Calculated properties

Compound, Symmetry, Case, Functional, (V − V_0)/V_0 [%]
Ba3Sn2Te7, I4/mmm, at 0.5 GPa, DFT (PBEsol), -1.461
LaZn2, "P6/mmm, hexagonal", under 1 GPa, DFT (PBEsol), -1.701
Nb2W2Mo3, R3m, at 10 GPa, DFT (PBEsol), -3.837
Hf2N, P42/mnm, at 8 GPa, DFT (r2SCAN), -3.495